{"compound": "O6 Pb1 Sn1 Sr1 Ti1", "space_group": "I-4, no. 82", "method": "SevenNet-l3i5 (machine-learned potential)", "lowest optical phonon at the zone centre (negative if imaginary) [cm⁻¹]": -47.76}
{"compound": "Al1 As1 Au3 Cd3", "space_group": "Pmm2, no. 25", "method": "SevenNet-0 (machine-learned potential)", "lowest optical phonon at the zone centre (negative if imaginary) [cm⁻¹]": -29.87}
{"compound": "S1 Se1 Ti1", "system": "ultrathin sheet", "method": "PET-OMAD-S (machine-learned potential)", "lowest optical phonon at the zone centre (negative if imaginary) [cm⁻¹]": 123.0}
{"compound": "Na4Cl3Br", "space_group": "I4/mmm", "system": "+0.75% biaxial strain in the (100) plane", "method": "DFT-PBE", "lowest optical phonon at the zone centre (negative if imaginary) [cm⁻¹]": 70.65, "mean electronic relative permittivity": 2.560, "long-wavelength refractive index (mean over directions)": 1.600}
{"compound": "zircon-type scandium orthophosphate", "space_group": "I4_1/amd, no. 141", "system": "under biaxial strain of -1% in the (001) plane", "method": "DFT-PBEsol", "lowest optical phonon at the zone centre (negative if imaginary) [cm⁻¹]": 112.5, "mean electronic relative permittivity": 3.861, "long-wavelength refractive index (mean over directions)": 1.965, "birefringence (extraordinary less ordinary index)": 0.127}
{"compound": "pyrite platinum diphosphide", "system": "under biaxial strain of -1.5% in the (001) plane", "method": "DFT-PBEsol", "lowest optical phonon at the zone centre (negative if imaginary) [cm⁻¹]": 129.1, "mean electronic relative permittivity": 18.15, "long-wavelength refractive index (mean over directions)": 4.260}
{"compound": "Ge1 O4 Si1", "space_group": "Cmmm, no. 65", "system": "+3% biaxial (001) strain at constant perpendicular cell length", "method": "DFT-PBEsol", "lowest optical phonon at the zone centre (negative if imaginary) [cm⁻¹]": 196.1, "mean electronic relative permittivity": 4.041}
{"compound": "In4P3As", "space_group": "Cm", "method": "GFN1-xTB (tight binding)", "lowest optical phonon at the zone centre (negative if imaginary) [cm⁻¹]": 32.78}
{"compound": "Nb2 S5", "space_group": "I4/mmm, no. 139", "method": "MACE-MPA-0 (machine-learned potential)", "lowest optical phonon at the zone centre (negative if imaginary) [cm⁻¹]": -94.27}
{"compound": "Ta1 Te4 W1", "space_group": "P-6m2, no. 187", "method": "rVV10", "lowest optical phonon at the zone centre (negative if imaginary) [cm⁻¹]": 19.84}
{"compound": "anti-CdCl2-type cesium monoxide", "system": "under biaxial strain of -2.25% in the (0001) plane", "method": "RPBE", "remark": "doubtful: it relaxed to a cell whose proportions differ from the given one's by over 8%", "lowest optical phonon at the zone centre (negative if imaginary) [cm⁻¹]": 42.78}
{"compound": "Al2 As1 In4 P5", "space_group": "Pm, no. 6", "method": "PET-OMAD-S (machine-learned potential)", "lowest optical phonon at the zone centre (negative if imaginary) [cm⁻¹]": 47.58}
{"compound": "Al4 S3 Se1", "space_group": "P3m1, no. 156", "system": "with the lattice vectors of Ga4SeS3", "method": "PBE+D3(BJ)", "lowest optical phonon at the zone centre (negative if imaginary) [cm⁻¹]": 30.42, "mean electronic relative permittivity": 6.213, "long-wavelength refractive index (mean over directions)": 2.493, "birefringence (extraordinary less ordinary index)": -0.287}
{"compound": "carbon", "system": "ultrathin sheet, -0.5% in-plane uniaxial strain perpendicular to the shortest lattice vector", "method": "PW91", "lowest optical phonon at the zone centre (negative if imaginary) [cm⁻¹]": 813.9}
{"compound": "As1 Ga1 Lu1 P1", "space_group": "Pmm2, no. 25", "system": "+1.6% biaxial (010) strain at constant perpendicular cell length", "method": "PET-OMat-S (machine-learned potential)", "lowest optical phonon at the zone centre (negative if imaginary) [cm⁻¹]": 62.19}
{"compound": "Ag1 Ru1", "space_group": "P4/mmm, no. 123", "system": "with the lattice vectors of RuIr", "method": "SevenNet-0 (machine-learned potential)", "lowest optical phonon at the zone centre (negative if imaginary) [cm⁻¹]": 167.8}